ωB97M-V/SMD//B3LYP-D4 predicts that the reaction of F⁻ with the Ge(GeH3)F2–H cluster model of Ge that breaks the Ge–H bond in water (3 further explicit waters, etchant at 1 mol/L, an alternative to the lowest path found, associative path) (remark: this method missed its lab check; rough, as a constrained structure stands in for a saddle; ωB97M-V's barriers for Ge and SiGe are far above those from measured etch rates) has a Gibbs energy barrier at 25 °C (largest rise from the reactants or any minimum reached first) of 142.8 kJ/mol.

LC-ωPBE-D3(BJ)/SMD//B3LYP-D4 gives Si(OCH2CH3)3-OCH2CH3(aq) hydrolysis via Si–O scission (3 further explicit waters, in pure water, an alternative to the lowest path found, direct path with no adduct) (remark: this method missed its lab check) a Gibbs energy barrier at 25 °C (largest rise from the reactants or any minimum reached first) of 102.3 kJ/mol.

PBE0-D3(BJ)/SMD//B3LYP-D4 gives the aqueous Si–Ge oxidation reaction between H2SO5 and the Si(GeH3)(OH)2–GeH3 molecular cluster model of SiGe (3 further explicit waters, etchant at 1 mol/L, its parts already together, one-step oxidation) (remark: this method missed its lab check; a structure keeps a stray imaginary mode; ωB97M-V's barriers for Ge and SiGe are far above those from measured etch rates) a Gibbs energy barrier at 25 °C (largest rise from the reactants or any minimum reached first) of 78.8 kJ/mol and a log10 of the Eyring rate per bond in s⁻¹ (25 °C, 1 mol/L of preassociated etchant) of -1.0.

ωB97M-V/SMD//B3LYP-D4 gives the wet-etch step in which HBr in water breaks the Ga-Sb bond of the GaSb cluster model GaCl2(H2O)-SbH2 (3 further explicit waters, etchant at 1 mol/L, its parts already together, an alternative to the lowest path found, direct path with no adduct) (remark: this method missed its lab check; a structure keeps a stray imaginary mode; the vibrations don't confirm a saddle; the metal has fewer neighbors than in many solids, so may react far more easily than its film; the metal may hold too few waters; ωB97M-V's barriers on metals are below measured ones) a Gibbs energy barrier at 25 °C (largest rise from the reactants or any minimum reached first) of 78.0 kJ/mol.

LC-ωPBE-D3(BJ)/SMD//B3LYP-D4 gives the aqueous oxidation of the Si-C bond of SiF3-CH3 (a cluster model of a low-k organosilicate) by H2O2 with F⁻ (3 further explicit waters, etchant at 1 mol/L, its parts already together, multistep oxidation) (remark: this method missed its lab check) a Gibbs energy barrier at 25 °C (largest rise from the reactants or any minimum reached first, even off the path) of 161.3 kJ/mol and a log10 of the Eyring rate per bond in s⁻¹ (25 °C, 1 mol/L of preassociated etchant) of -15.5.

ωB97M-V/C-PCM//B3LYP-D4 gives the SiH(OH)2–OSiH3 + HF/H3O⁺ reaction in water (Si–O cleavage, cluster model of hydrogen silsesquioxane) (3 further explicit waters, etchant at 1 mol/L, its parts already together, an alternative to the lowest path found, associative path) (remark: this method missed its lab check) a Gibbs energy barrier at 25 °C (largest rise from the reactants or any minimum reached first) of 68.2 kJ/mol.

r2SCAN-D4/SMD//B3LYP-D4 predicts that the Si-H cleavage reaction between the OH⁻ anion and SiGe in aqueous media (cluster model: SiH2(GeH3)-H) (3 further explicit waters, etchant at 1 mol/L, associative path) (remark: this method missed its lab check) has a Gibbs energy barrier at 25 °C (largest rise from the reactants or any minimum reached first) of 63.5 kJ/mol and a log10 of the Eyring rate per bond in s⁻¹ (25 °C, 1 mol/L of etchant) of 1.7.

ωB97M-V/C-PCM//B3LYP-D4 predicts that Si-N bond breaking in silicon nitride (modeled by the cluster Si(OH)3-NHSiH3) by an aqueous etchant of HF plus H3PO4 (3 further explicit waters, etchant at 1 mol/L, its parts already together, associative path) (remark: this method missed its lab check; ωB97M-V's Si-N barriers are far below those from measured etch rates) has a Gibbs energy barrier at 25 °C (largest rise from the reactants or any minimum reached first) of 49.1 kJ/mol and a log10 of the Eyring rate per bond in s⁻¹ (25 °C, 1 mol/L of preassociated etchant) of 4.2.

LC-ωPBE-D3(BJ)/SMD//B3LYP-D4 gives Si–H bond oxidation in Si(OH)F2-H by aqueous peracetic acid (PAA) (3 further explicit waters, etchant at 1 mol/L, multistep oxidation) (remark: this method missed its lab check) a Gibbs energy barrier at 25 °C (largest rise from the reactants or any minimum reached first) of 101.8 kJ/mol and a log10 of the Eyring rate per bond in s⁻¹ (25 °C, 1 mol/L of etchant) of -5.0.

LC-ωPBE-D3(BJ)/SMD//B3LYP-D4 predicts that OH⁻ attack on a Si(OH)3-OSiH3 cluster representing SiO2 with Si–O bond rupture in aqueous medium (3 further explicit waters, etchant at 1 mol/L, associative path) (remark: this method missed its lab check) has a Gibbs energy barrier at 25 °C (largest rise from the reactants or any minimum reached first) of 59.8 kJ/mol and a log10 of the Eyring rate per bond in s⁻¹ (25 °C, 1 mol/L of etchant) of 2.3.

LC-ωPBE-D3(BJ)/SMD//B3LYP-D4 predicts that the reaction [Ga(OH)3–NH2]⁻(aq) + HCl(aq) (Ga–N cleavage, cluster model of GaN in alkali) (3 further explicit waters, etchant at 1 mol/L, its parts already together, a path on which the metal first binds the new group) (remark: this method missed its lab check; the metal has fewer neighbors than in many solids, so may react far more easily than its film; the metal may hold too few waters; ωB97M-V's barriers on metals are below measured ones) has a Gibbs energy barrier at 25 °C (largest rise from the reactants or any minimum reached first) of 36.5 kJ/mol and a log10 of the Eyring rate per bond in s⁻¹ (25 °C, 1 mol/L of preassociated etchant) of 6.4.

DLPNO-CCSD(T)/CBS//B3LYP-D4 plus ωB97M-V/SMD solvation predicts that HF2⁻ attack on a SiH2(GeH3)-GeH3 cluster representing SiGe with Si–Ge bond rupture in aqueous medium (3 further explicit waters, etchant at 1 mol/L, associative path) (remark: this method missed its lab check; rough, as its top isn't a saddle; ωB97M-V's barriers for Ge and SiGe are far above those from measured etch rates) has a Gibbs energy barrier at 25 °C (largest rise from the reactants or any minimum reached first) of 89.8 kJ/mol and a log10 of the Eyring rate per bond in s⁻¹ (25 °C, 1 mol/L of etchant) of -2.9.